| Crystal | System | Method | Remark | Result |
|---|---|---|---|---|
| 8-formula-unit SrHfO3 perovskite supercell with 1 Zn substituted for Hf and 2 La for Sr | lowest-energy configuration found, zero stress, space group P1, pseudocubic axes with a ≤ b ≤ c | PBEsol on r2SCAN+rVV10 geometries | not checked against measurements | a-axis Born effective charge averaged over the Sr atoms 2.54 e; mean strontium dynamical effective charge along the b axis 2.53 e; mean strontium Born dynamical charge along c 2.60 e; a-axis Born effective charge averaged over the La atoms 3.85 e; mean lanthanum dynamical effective charge along the b axis 4.35 e; mean lanthanum Born dynamical charge along c 4.00 e |
| perovskite-phase SrZrO3 with 1 nitrogen and 1 fluorine co-substituted for oxygen in every 8 formula units | lowest-energy configuration found, zero stress, space group P1, pseudocubic axes with a ≤ b ≤ c | PBEsol on r2SCAN+rVV10 geometries | not checked against measurements | a-axis Born effective charge averaged over the Sr atoms 2.44 e; mean strontium dynamical effective charge along the b axis 2.50 e; mean strontium Born dynamical charge along c 2.53 e; a-axis Born effective charge averaged over the Zr atoms 5.83 e; mean zirconium dynamical effective charge along the b axis 5.83 e; mean zirconium Born dynamical charge along c 5.70 e |